Simulation summary

When Sc4CN (space group P2/m) is calculated with r²SCAN, the interband ε2 (0.5 eV) is 7.3, the interband ε2 (0.75 eV) is 14, the interband ε2 (1 eV) is 24, the interband ε2 (1.25 eV) is 13, the interband ε2 (1.5 eV) is 13 and the interband ε2 (2 eV) is 4.6.